Calculations on trimethyl(pyrrolidino)silane adsorbed on TiN(111), with a full layer of O in the places of the next N (not dissociated, surface concentration 1.08E14 cm-2) with r2SCAN+rVV10 (remark: an idealized termination; a bond of the surface opens) yield a shortest bond from adsorbate N to surface Ti of 2.09 Å, a largest adsorption-induced change in Si-N bond length of 0.102 Å, a largest adsorption-induced change in C-N bond length of 0.059 Å and a largest adsorption-induced change in Si-C bond length of -0.016 Å.
Calculations on O interstitial in amorphous In-Ga-Zn-O (In:Ga:Zn = 1:2:1) (site with a peroxide configuration at q = 0, O–Ga = 1.87 Å and O–Zn = 2.22 Å on one O, O–Zn = 1.96 Å and O–In = 2.15 Å on the other) with HSE06 (relaxed in HSE06) (remark: a learned potential made the glass; not checked against measurements, and a related check on crystals missed; the RPA puts such levels lower in energy; one site in one model) yield a trap depth E_c − E_t (0/2-) of 1.04 eV.